Calculated properties

At the r2SCAN meta-GGA level, NaLi4CuSb2 (space group R3m, #160) shows a calculated electronic band gap of 0.9 eV. According to HSE06 hybrid DFT, MnAl30HfO48 (space group P1, #1) has a calculated electronic band gap of 4.5 eV. At the HSE06 hybrid DFT level, RbAgIn2Zr2F16 (space group P-1, #2) shows a calculated electronic band gap of 5.0 eV. At the HSE06 hybrid DFT level, K2Os2O9 (space group P-1, #2) shows a calculated electronic band gap of 2.7 eV. According to HSE06 hybrid DFT, BaSrSn2Se4 (space group P2, #3) has a calculated electronic band gap of 2.0 eV. At the r2SCAN meta-GGA level, Be5CN2 (space group I-4m2, #119) shows a calculated electronic band gap of 2.5 eV. According to HSE06 hybrid DFT, Ga2Ge2O7 (space group P2_1/c, #14) has a calculated electronic band gap of 4.2 eV. At the HSE06 hybrid DFT level, Li5InO4 (space group Pbca, #61) shows a calculated electronic band gap of 4.2 eV.